Boltzmann equation in r2SCAN, with Zn's mass set to 9 run on chalcopyrite ZGP, temperature: 300, mass of: Zn, mass: 9.0 finished: κl,avg (300 K, BTE, r2SCAN, mass of one element modified) = 50.66 W m-1 K-1, phonon thermal conductivity κph in the highest-κ direction at 300 K, from the Boltzmann equation with r2SCAN and a modified mass for one element = 50.92 W m-1 K-1, κ_lat along the lowest-conductivity axis (T = 300 K, BTE, r²SCAN, mass of one atomic species changed) = 50.53 W m-1 K-1, ratio of maximum to minimum directional lattice thermal conductivity at 300 K from the Boltzmann transport equation with r2SCAN and an altered atomic mass for one element = 1.01, r2SCAN BTE isotope-pure κph at T = 300 K, averaged over directions, with one element assigned a different mass = 58.01 W m-1 K-1, mean fractional linewidth ⟨Γ/ω⟩ at T = 300 K from the phonon BTE (r2SCAN, one element assigned a different mass) = 0.36 %
Boltzmann equation in r2SCAN, with Si's mass set to 118.7 run on ZnSiSb₂ [I4̄2d], temperature: 300, mass of: Si, mass: 118.7 finished: κl,avg (300 K, BTE, r2SCAN, mass of one element modified) = 17.35 W m-1 K-1, phonon thermal conductivity κph in the highest-κ direction at 300 K, from the Boltzmann equation with r2SCAN and a modified mass for one element = 17.83 W m-1 K-1, κ_lat along the lowest-conductivity axis (T = 300 K, BTE, r²SCAN, mass of one atomic species changed) = 17.11 W m-1 K-1, ratio of maximum to minimum directional lattice thermal conductivity at 300 K from the Boltzmann transport equation with r2SCAN and an altered atomic mass for one element = 1.04, r2SCAN BTE isotope-pure κph at T = 300 K, averaged over directions, with one element assigned a different mass = 17.75 W m-1 K-1, mean fractional linewidth ⟨Γ/ω⟩ at T = 300 K from the phonon BTE (r2SCAN, one element assigned a different mass) = 0.68 %
Boltzmann equation in r2SCAN, with Se's mass set to 32.1 run on sphalerite-type cadmium(II) selenide, temperature: 300, mass of: Se, mass: 32.1 finished: κl,avg (300 K, BTE, r2SCAN, mass of one element modified) = 10.98 W m-1 K-1, phonon thermal conductivity κph in the highest-κ direction at 300 K, from the Boltzmann equation with r2SCAN and a modified mass for one element = 10.98 W m-1 K-1, κ_lat along the lowest-conductivity axis (T = 300 K, BTE, r²SCAN, mass of one atomic species changed) = 10.98 W m-1 K-1, ratio of maximum to minimum directional lattice thermal conductivity at 300 K from the Boltzmann transport equation with r2SCAN and an altered atomic mass for one element = 1.00, r2SCAN BTE isotope-pure κph at T = 300 K, averaged over directions, with one element assigned a different mass = 11.57 W m-1 K-1, mean fractional linewidth ⟨Γ/ω⟩ at T = 300 K from the phonon BTE (r2SCAN, one element assigned a different mass) = 0.98 %
Boltzmann equation in r2SCAN+rVV10, with Be's mass set to 65.4 run on ZnBeSe₂ [I4̄2d], temperature: 300, mass of: Be, mass: 65.4 finished: κl,avg (300 K, BTE, r2SCAN, mass of one element modified) = 18.90 W m-1 K-1, phonon thermal conductivity κph in the highest-κ direction at 300 K, from the Boltzmann equation with r2SCAN and a modified mass for one element = 19.36 W m-1 K-1, κ_lat along the lowest-conductivity axis (T = 300 K, BTE, r²SCAN, mass of one atomic species changed) = 17.96 W m-1 K-1, ratio of maximum to minimum directional lattice thermal conductivity at 300 K from the Boltzmann transport equation with r2SCAN and an altered atomic mass for one element = 1.08, r2SCAN BTE isotope-pure κph at T = 300 K, averaged over directions, with one element assigned a different mass = 19.87 W m-1 K-1, mean fractional linewidth ⟨Γ/ω⟩ at T = 300 K from the phonon BTE (r2SCAN, one element assigned a different mass) = 0.55 %
Boltzmann equation in r2SCAN, with As's mass set to 209 run on CsRb4GeAs3 [Pnma], temperature: 300, mass of: As, mass: 209.0 finished: κl,avg (300 K, BTE, r2SCAN, mass of one element modified) = 0.29 W m-1 K-1, phonon thermal conductivity κph in the highest-κ direction at 300 K, from the Boltzmann equation with r2SCAN and a modified mass for one element = 0.38 W m-1 K-1, κ_lat along the lowest-conductivity axis (T = 300 K, BTE, r²SCAN, mass of one atomic species changed) = 0.21 W m-1 K-1, ratio of maximum to minimum directional lattice thermal conductivity at 300 K from the Boltzmann transport equation with r2SCAN and an altered atomic mass for one element = 1.85, r2SCAN BTE isotope-pure κph at T = 300 K, averaged over directions, with one element assigned a different mass = 0.29 W m-1 K-1, mean fractional linewidth ⟨Γ/ω⟩ at T = 300 K from the phonon BTE (r2SCAN, one element assigned a different mass) = 4.56 %
Boltzmann equation in r2SCAN+rVV10, with S's mass set to 79 run on RbTlCdS3 [Cc], temperature: 300, mass of: S, mass: 79.0 finished: κl,avg (300 K, BTE, r2SCAN, mass of one element modified) = 0.37 W m-1 K-1, phonon thermal conductivity κph in the highest-κ direction at 300 K, from the Boltzmann equation with r2SCAN and a modified mass for one element = 0.44 W m-1 K-1, κ_lat along the lowest-conductivity axis (T = 300 K, BTE, r²SCAN, mass of one atomic species changed) = 0.25 W m-1 K-1, ratio of maximum to minimum directional lattice thermal conductivity at 300 K from the Boltzmann transport equation with r2SCAN and an altered atomic mass for one element = 1.72, r2SCAN BTE isotope-pure κph at T = 300 K, averaged over directions, with one element assigned a different mass = 0.37 W m-1 K-1, mean fractional linewidth ⟨Γ/ω⟩ at T = 300 K from the phonon BTE (r2SCAN, one element assigned a different mass) = 5.74 %
Boltzmann equation in r2SCAN, with Zn's mass set to 24.3 run on MgZnS₂ [I4̄2d], temperature: 300, mass of: Zn, mass: 24.3 finished: κl,avg (300 K, BTE, r2SCAN, mass of one element modified) = 31.27 W m-1 K-1, phonon thermal conductivity κph in the highest-κ direction at 300 K, from the Boltzmann equation with r2SCAN and a modified mass for one element = 31.96 W m-1 K-1, κ_lat along the lowest-conductivity axis (T = 300 K, BTE, r²SCAN, mass of one atomic species changed) = 30.92 W m-1 K-1, ratio of maximum to minimum directional lattice thermal conductivity at 300 K from the Boltzmann transport equation with r2SCAN and an altered atomic mass for one element = 1.03, r2SCAN BTE isotope-pure κph at T = 300 K, averaged over directions, with one element assigned a different mass = 32.69 W m-1 K-1, mean fractional linewidth ⟨Γ/ω⟩ at T = 300 K from the phonon BTE (r2SCAN, one element assigned a different mass) = 0.65 %
Boltzmann equation in r2SCAN, with Hf's mass set to 48.6 run on Mg₆HfV₂O₁₀ [P2₁/m], temperature: 300, mass of: Hf, mass: 48.6 (remark: without scattering by spins) finished: κl,avg (300 K, BTE, r2SCAN, mass of one element modified) = 11.26 W m-1 K-1, phonon thermal conductivity κph in the highest-κ direction at 300 K, from the Boltzmann equation with r2SCAN and a modified mass for one element = 16.22 W m-1 K-1, κ_lat along the lowest-conductivity axis (T = 300 K, BTE, r²SCAN, mass of one atomic species changed) = 4.71 W m-1 K-1, ratio of maximum to minimum directional lattice thermal conductivity at 300 K from the Boltzmann transport equation with r2SCAN and an altered atomic mass for one element = 3.45, r2SCAN BTE isotope-pure κph at T = 300 K, averaged over directions, with one element assigned a different mass = 11.87 W m-1 K-1, lattice thermal conductivity along the a axis at 300 K from the Boltzmann transport equation in r2SCAN with the atomic mass of one element changed = 12.80 W m-1 K-1